When MgLi2 (C2/m) is calculated with r2SCAN+rVV10, the volume per atom is 20.5 A^3/atom.

When In3ZnCa4 (P4/mmm) is calculated with r2SCAN, the volume per atom is 27.3 A^3/atom.